Calculated properties

* Fe-Zn-Al compound Fe5Zn2Al (I4/mmm, tetragonal): DFT-r2SCAN magnetic moment per atom 1.6 μB per atom
* Fe-Ni-Rh compound Fe5Ni6Rh (Cmmm, orthorhombic): DFT-r2SCAN magnetic moment per atom 1.7 μB per atom
* gadolinium iridium boride GdIr4B4 (P42/n, tetragonal): DFT-r2SCAN magnetic moment per atom 0.0 μB per atom
* rubidium silver palladium fluoride Rb3AgPd2F9 (P-3m1, trigonal): DFT-r2SCAN magnetic moment per atom 0.0 μB per atom